Computed values

Formula & Symmetry & System & Functional & Remark & Result \\
\hline
Al$_5$P$_3$BiSb & R3m & shear strain of +1.8% between the [1$\bar{1}$00] and [0001] directions & r2SCAN+rVV10 & - & density of states N(E) averaged over approximately E$_F$ ± 0.2 eV 0.053 states/eV per atom \\
Y$_2$InGaN$_4$ & Amm2 & - & LDA & without LO-TO splitting & highest Γ-point phonon frequency 603 cm⁻¹ \\
BaWF$_6$ & P312 & - & r2SCAN & - & average volume per atom 19.3 Å³ per atom \\
LaTlS$_2$ & R3m & - & PET-OMAD-S (machine-learned potential) & - & average volume per atom 27.9 Å³ per atom \\